DFT results

compound & space group & system & method & work function [eV] \\
\hline
W7Ag & Cmmm & (010) surface, 6.6 Å film & GGA-PBEsol & 4.89 \\